First-principles data

crystal & symmetry & system & method & remark & result \\
\hline
aqueous Si-Ge scission with HF as the etching species (Si(GeH$_{3}$)(OH)$_{2}$-GeH$_{3}$ cluster for SiGe) & - & with 2 extra explicit water molecules and 1 M etchant, via an associative route & PBE0-D3(BJ)/SMD//B3LYP-D4 & this method missed its lab check; ωB97M-V's barriers for Ge and SiGe are far above those from measured etch rates & activation free energy at 25 °C (largest rise from the reactants or any earlier minimum) 68.0 kJ mol⁻¹; log10 of the reaction rate per bond in 1/s from the Eyring equation at 25 °C with 1 M etchant 0.9 \\
amorphous Ga-Zn oxide (Ga:Zn = 1:2) & - & O atom (neighbours Zn at 1.90 Å (which has 4 O), Ga at 1.97 Å (5 O), Zn at 2.02 Å (4 O), Zn at 2.24 Å (4 O)), defect-free, quenched sample 2, 1 eV broadening, energy scale calibrated to ZnO's measured peak & r²SCAN with half a core hole & such values missed their lab check; a learned potential made the glass & photon energy at which the O K-edge absorption cross section first reaches 0.25 Mb 532.05 eV; normalized first moment of the O K-edge XAS spectrum over 528–548 eV 538.62 eV; location of the 1st of 2 maxima in the O K-edge absorption cross-section 534.5 eV; position of the 2nd of 2 oxygen K-edge absorption peaks 541.7 eV \\
monoclinic ZrO$_{2}$ & - & lanthanum atom occupying a zirconium lattice site, overall spin moment 3 μB when the defect charge is +2, 2 μB when it is +1 & DD-r²SCAN & the same atoms are lower as another defect & ΔQ (+2/+1) 2.75 amu^½ Å; largest shift in atomic position between the relaxed +2 and +1 charge states 0.16 Å \\
bare (10$\bar{1}$0) face of GaN & - & surface Ga atom (bonded to H and 3 N; 0.1 Å above the adsorbate-free surface's top heavy atom) beside reacted GeH4 (split into GeH3 (on N) and H (on Ga)), adsorbed at an areal density of 1.01/nm² & HSE06 ΔSCF on r²SCAN+rVV10 geometries & its lab check passed, but had no case like this; its calibration, in a metal, may not carry over; other products may be lower & Ga 2p3/2 BE (vs. E$_{vac}$ of the adsorbate-free surface, one-point calibration to experiment) 1121.88 eV \\
product complex of the gas-phase silylation WH2Cp2 + Si2Cl6 → WH(SiCl3)Cp2 + SiHCl3 & - & S = 0 & ωB97X-D3(BJ) & - & d(Si–H) for the bond formed by the reaction 1.46 Å; Mayer bond index of the Si-H bond that the reaction creates 0.94 \\
otherwise clean GaSb(110) & - & reaction C2H5* + H* → C2H6(g) (recombinative desorption) at two top atoms that face each other across a trough (Ga-C2H5 and Sb-H), 1.58 nm² cell & HSE06-D3(BJ)//r²SCAN+rVV10 & not checked against measurements & ΔE$_{rxn}$ (separated products) -0.65 eV; energy change of reaction up to the adsorbed products -0.97 eV; ΔE$_{des}$ of the gaseous product 0.32 eV \\
Mg3CdTe4 & P-43m & In on Cd's site, an ordered alloy & DD-RSH-CAM & this method missed its lab check & most positive stable charge 1 e; lowest thermodynamically stable charge state -1 e \\
amorphous HfO2 between Ti3AlC(001) electrodes & - & added N atom (bonded to 3 Ti at 2.01 to 2.34 Å, 2 Al at 2.07 to 2.09 Å and 1 Hf at 2.34 Å; 0.3 Å outside the electrode's outer plane) at interstitial N (0.3 Å outside the electrode's outer plane) in a stack & r²SCAN & one small model of the interface; the stack's own moments are left out & ground-state Bader charge of N -2.14 e \\